Simulation summary

## Ca3Au8Bi (space group R3m)
r²SCAN results
average net Bader charge per Ca atom: 1.45 e
average net Bader charge per Au atom: -0.54 e
average net Bader charge per Bi atom: -0.05 e